At the rev-vdW-DF2 level, the loss of one F atom from adsorbed WF₃ to the W(110) surface, leaving WF₂* and F* shows a W–F distance in the transition state, breaking bond of 2.92 Å, an abs(ν_imag) at the TS, rigid slab of 125 cm^-1, a q_Bader(ads) at the TS of -0.95 e and a ZPE difference between transition state and initial state of -0.02 eV.